{"formula": "LiTaO3", "sg": "Cmcm", "case": "electrons", "xc": "r²SCAN + SOC", "(S²σ/τ)_max at room temperature [×10¹⁰ W/(m K² s)]": 8.6, "(S²σ/τ)_max at T = 600 K [×10¹⁰ W/(m K² s)]": 25, "(S²σ/τ)_max at T = 900 K [×10¹⁰ W/(m K² s)]": 46}
{"formula": "Ba2MgSeO6", "sg": "Fm-3m", "case": "holes", "xc": "r²SCAN + SOC", "(S²σ/τ)_max at room temperature [×10¹⁰ W/(m K² s)]": 34, "(S²σ/τ)_max at T = 600 K [×10¹⁰ W/(m K² s)]": 56, "(S²σ/τ)_max at T = 900 K [×10¹⁰ W/(m K² s)]": 64}
{"formula": "Mg3Se2S", "sg": "Cc", "case": "n-type carriers", "xc": "r²SCAN + SOC", "highest power factor normalised by the relaxation time at room temperature with a Seebeck coefficient of magnitude no less than 100 microvolts per K [×10¹⁰ W/(m K² s)]": 2.0, "highest power factor normalised by the relaxation time at 600 K with a Seebeck coefficient of magnitude no less than 100 microvolts per K [×10¹⁰ W/(m K² s)]": 6.2}
{"formula": "AgGeSbO5", "sg": "C2/c", "case": "p-type transport", "xc": "HSE06 + SOC", "remark": "The holes are so heavy that they may hop rather than move in bands, which the calculation assumes", "(S²σ/τ)_max at room temperature [×10¹⁰ W/(m K² s)]": 10, "(S²σ/τ)_max at T = 600 K [×10¹⁰ W/(m K² s)]": 15, "(S²σ/τ)_max at T = 900 K [×10¹⁰ W/(m K² s)]": 15}
{"formula": "ZrGeTe4", "sg": "Cmc2_1", "case": "p-type transport", "xc": "r²SCAN + SOC", "remark": "The undoped crystal's own electrons and holes change the coefficient by 10 μV/K or more up to 10¹⁹ per cm³ at 600 K and up to 10¹⁹ at 900 K, and the second set's often at heavier doping and lower temperature too. Those values, of which some even have their sign reversed, hang on the gap, and on giving electrons and holes the same relaxation time. r2SCAN usually makes a gap too narrow. HSE06 gives these bands a gap of 0.62 eV", "(S²σ/τ)_max at room temperature [×10¹⁰ W/(m K² s)]": 5.7, "(S²σ/τ)_max at T = 600 K [×10¹⁰ W/(m K² s)]": 14, "(S²σ/τ)_max at T = 900 K [×10¹⁰ W/(m K² s)]": 22}
{"formula": "AgCuAl2Te4", "sg": "I-42m", "case": "p-type transport", "xc": "r²SCAN + SOC", "remark": "The undoped crystal's own electrons and holes change the coefficient by 10 μV/K or more up to 10¹⁸ per cm³ at 900 K, and the second set's often at heavier doping and lower temperature too. Those values hang on the gap, and on giving electrons and holes the same relaxation time. r2SCAN usually makes a gap too narrow. HSE06 gives these bands a gap of 1.30 eV", "highest power factor normalised by the relaxation time at room temperature with a Seebeck coefficient of magnitude no less than 100 microvolts per K [×10¹⁰ W/(m K² s)]": 5.8, "highest power factor normalised by the relaxation time at 600 K with a Seebeck coefficient of magnitude no less than 100 microvolts per K [×10¹⁰ W/(m K² s)]": 24}
{"formula": "AgCd2GaSe4", "sg": "Pm", "case": "n-type carriers", "xc": "HSE06 + SOC", "highest power factor normalised by the relaxation time at room temperature with a Seebeck coefficient of magnitude no less than 100 microvolts per K [×10¹⁰ W/(m K² s)]": 1.5}
{"formula": "AgMgGaTe3", "sg": "Cm", "case": "electrons", "xc": "HSE06 + SOC", "(S²σ/τ)_max at room temperature [×10¹⁰ W/(m K² s)]": 7.1, "(S²σ/τ)_max at T = 600 K [×10¹⁰ W/(m K² s)]": 23, "(S²σ/τ)_max at T = 900 K [×10¹⁰ W/(m K² s)]": 38}